{"compound": "bare W(110) versus amorphous Si3N4 with 4.3 NH2 and 4.3 NH per nm²", "system": "initial uptake of Mo(C6H6)2 after the inhibitor aniline (100 Pa; a full layer wherever it stays), precursor at 10 Pa", "method": "transition-state theory on r²SCAN+rVV10 (no better than guessing on published processes)", "remark": "this method missed its lab check on sticking probabilities; first steps on ideal surfaces, not a film's selectivity; one patch of a glass that a learned potential made; the limits are for a further step that takes 1 s or no time; the slab has a lower form; this approach missed its lab check on selectivity; uptake on Si3N4 may be too low; uptake on W(110) is rough", "minimum log10 ratio of the uptake rate on W(110) to that on Si3N4 at 150 °C": 11.0, "minimum log10 ratio of the uptake rate on W(110) to that on Si3N4 at 250 °C": 9.0, "minimum log10 ratio of the uptake rate on W(110) to that on Si3N4 at 350 °C": 7.6, "upper limit of log10(R_W(110)/R_Si3N4) for uptake at 150 °C": 14.7, "upper limit of log10(R_W(110)/R_Si3N4) for uptake at 250 °C": 11.8, "upper limit of log10(R_W(110)/R_Si3N4) for uptake at 350 °C": 9.9}